Computed values

Mn3Co4Pt (Amm2) by r²SCAN → density 9.84 g/cm³, energy above competing phases 163 meV/atom, cohesive energy 4.42 eV/atom, states at Fermi level 0.52 per eV per atom
Ga4O5 (P21) by r²SCAN → density 4.69 g/cm³, energy above competing phases 92 meV/atom, cohesive energy 4.69 eV/atom
Hf3B (Pnma) by r²SCAN → density 12.82 g/cm³, energy above competing phases 12 meV/atom, cohesive energy 6.71 eV/atom, states at Fermi level 0.48 per eV per atom
monoclinic As3Mn3Mo (C2/m, No. 12) by r2SCAN+rVV10 → density 6.96 g/cm³, energy above competing phases 37 meV/atom, cohesive energy 4.01 eV/atom, states at Fermi level 0.44 per eV per atom
wurtzite boron nitride by r²SCAN → density 3.49 g/cm³, cohesive energy 6.79 eV/atom; vs observed: density = 3.47 g/cm³ (wurtzite, calculated from X-ray data); BN (zincblende, F-43m): cohesive energy = 6.7 eV per atom
rhombohedral scandium orthoaluminate (R-3, No. 148) by r²SCAN → density 3.97 g/cm³, energy above competing phases 70 meV/atom, cohesive energy 6.74 eV/atom; vs observed: ScAlO3 (perovskite, Pnma): density = 4.28 g/cm³
orthorhombic trivanadium tetrasulfide (Pnnm, No. 58) by r²SCAN → density 4.14 g/cm³, energy above competing phases 101 meV/atom, cohesive energy 4.89 eV/atom
monoclinic Cs10Nb2Pb5S8Sn4 (Cm, No. 8) by r2SCAN+rVV10 → density 4.42 g/cm³, cohesive energy 3.49 eV/atom
W7Se10S12 (P1) by r2SCAN+rVV10 → density 6.05 g/cm³, energy above competing phases 34 meV/atom, cohesive energy 4.83 eV/atom
rhombohedral CoNi2P2S2Zn2 (R-3m, No. 166) by r2SCAN+rVV10 → density 5.31 g/cm³, energy above competing phases 272 meV/atom, cohesive energy 3.95 eV/atom, states at Fermi level 0.13 per eV per atom
orthorhombic BNb4 (Cmcm, No. 63) by r²SCAN → density 8.25 g/cm³, energy above competing phases 32 meV/atom, cohesive energy 6.71 eV/atom, states at Fermi level 0.88 per eV per atom
triclinic B6Be2O11 (P-1, No. 2) by r²SCAN → density 3.18 g/cm³, energy above competing phases 32 meV/atom, cohesive energy 6.63 eV/atom